Simulation summary

Calculations on monoclinic MgCdSe2 (Cm, #8) with r2SCAN yield an average distance d_avg from Cd to the 4 nearest atoms of 2.655 Å.
Calculations on hexagonal Ti6InSi (P-6m2, #187) with HSE06 yield a N(E) within ~0.2 eV of E_F of 0.457 states/eV per atom.
With r2SCAN, we obtain for rhombohedral Mg3BeSTe3 (R3m, #160) an ε_s of 7.9.
With HSE06, we obtain for Cu2Al2Te3S (C2) a volume per atom of 25.1 A^3/atom.
With PBEsol, we obtain for rhombohedral Ge4Si (R3m, #160) a heat of formation of 0.01 eV/atom.
With HSE06, we obtain for B2 TiRu (Pm-3m) (+4.5% shear strain between [001] and [110]) a lowest ω_opt(Γ) (< 0 if imaginary) of 219.2 cm⁻¹.
With PBEsol, we obtain for CaLu2O4 (Cmcm) a speed of sound (shear waves, polycrystal) of 2.852 km/s and a Debye temperature derived from elastic moduli of 401.7 K.
Calculations on tetragonal Ba2NiAgN (P4/mmm, #123) with SOGGA (remark: without LO-TO splitting) yield an ω_max(Γ) of 797 cm⁻¹.